DFT results

RbClF in I4/mmm | SevenNet-l3i5 (machine-learned potential) | C44: 3.08 GPa | ν (Hill average): 0.324 | longitudinal wave velocity of the polycrystalline aggregate: 3.005 km/s | vt (polycrystal): 1.534 km/s | elastic-constant Debye temperature TD: 172.3 K